{"formula": "Sc₂O₂Te", "sg": "I4/mmm", "xc": "PBE", "remark": "doubtful: the gap is so narrow that the bands may be crossed or inverted", "computed energy gap [eV]": 0.10}
{"formula": "Co₃GeSnS₂", "sg": "R3̄m", "xc": "HSEsol", "computed energy gap [eV]": 0.00}
{"formula": "WMoSe4", "case": "sheet, +3% biaxial strain in its plane", "xc": "HSE03", "computed energy gap [eV]": 1.62}
{"formula": "SnGeBi4Te8", "case": "sheet, +3.6% biaxial strain in its plane", "xc": "revTPSS", "computed energy gap [eV]": 0.46}
{"formula": "cubic perovskite LiTaO₃", "xc": "HSE06@PBE", "computed energy gap [eV]": 4.09, "experiment": "LiTaO3 (R3c): band gap 4.7 eV"}
{"formula": "CrOCl", "case": "atomically thin sheet, both in-plane lattice constants changed by +0.8%", "xc": "HSE06", "computed energy gap [eV]": 3.35}
{"formula": "LaMnFe", "sg": "Imma", "xc": "PBE", "computed energy gap [eV]": 0.00}
{"formula": "GaAl₅P₆", "sg": "Cm", "xc": "HSE06@PBE", "computed energy gap [eV]": 2.28}
{"formula": "LaBiAl2O6", "sg": "P42/mcm", "xc": "revTPSS", "computed energy gap [eV]": 2.98}
{"formula": "NiAs-type MgTe", "case": "biaxially strained by +1% in the (101̄0) plane", "xc": "GW (G0W0@PBE)", "computed energy gap [eV]": 1.62, "experiment": "unstrained MgTe (phase not stated): band gap 3.5 eV (approximate value)"}
{"formula": "Al₂TeSe", "sg": "P3m1", "xc": "LDA", "computed energy gap [eV]": 0.77}
{"formula": "SnSi₃O₈", "sg": "R3m", "xc": "HSE06", "computed energy gap [eV]": 5.03}
{"formula": "HfTiSiGe", "sg": "Pmma", "xc": "PBE", "computed energy gap [eV]": 0.00}
{"formula": "LiBiGe₂O₆", "sg": "P4/mmm", "xc": "HSE03", "computed energy gap [eV]": 1.95}
{"formula": "GaAlPBi", "sg": "Pmm2", "xc": "HSE06", "remark": "doubtful: the step to a band edge, which was taken from another method's bands, may not hold here", "computed energy gap [eV]": 0.00}
{"formula": "HfTi₃O₈", "sg": "Cmmm", "xc": "HSEsol", "computed energy gap [eV]": 3.41}
{"formula": "TiSi₂O₆", "sg": "C222", "xc": "PBE0", "computed energy gap [eV]": 6.78}
{"formula": "In₃NPAs", "sg": "P3m1", "case": "biaxially strained by +4.5% in the (0001) plane", "xc": "WC", "computed energy gap [eV]": 0.00}
{"formula": "Ba₃Pb₂", "sg": "P4₃2₁2", "xc": "HSE06", "computed energy gap [eV]": 0.61}
{"formula": "beta-Si3N4", "sg": "P63/m", "xc": "PBEsol+D3(BJ)", "computed energy gap [eV]": 4.00, "experiment": "Si3N4 (amorphous): band gap 5.0 eV (298 K)"}
{"formula": "MnFeNi₂P₂", "sg": "Pmn2₁", "case": "-1% [100] uniaxial strain", "xc": "PBE", "computed energy gap [eV]": 0.00}
{"formula": "LiBiSe₃", "sg": "R3̄c", "xc": "RPBE+D3", "computed energy gap [eV]": 0.00}
{"formula": "HfSnS₄", "sg": "P3̄m1", "case": "+1.6% [112̄0] uniaxial strain", "xc": "GW (G0W0@PBE)", "computed energy gap [eV]": 1.84}
{"formula": "TaNbS₂Se₂", "sg": "P3m1", "xc": "r²SCAN+rVV10", "computed energy gap [eV]": 0.00}